At the CCSD(T)//ωB97X-D3(BJ) level, the gas-phase dissociative ionization e⁻ + PO(OMe) → PO⁺ + OCH3 + 2 e⁻ (remark: not checked against measurements) shows a thermochemical threshold Eth(0 K) of 12.68 eV.

According to harmonic transition-state theory on rev-vdW-DF2, cleavage of adsorbed OH into coadsorbed H and O on an Ir(111) surface with a preexisting O coverage of 9.7 nm⁻² (A = 1.03 nm²) (remark: this method missed its lab check on clean surfaces' barriers; the layer rearranges into a higher form than its reference, and a lower one may exist; the barrier may be too high, as the path starts above the reactants' lowest state; the search may have missed a lower arrangement of the layer) has a log₁₀ of the forward rate constant kf (s⁻¹) at 200 °C of -4.2, a log₁₀ of the forward rate constant kf (s⁻¹) at 300 °C of -1.4, a log₁₀ of the forward rate constant kf (s⁻¹) at 400 °C of 0.6 and a log10 of the backward rate constant in site⁻¹ s⁻¹ at 300 °C and unit coverages of 6.4.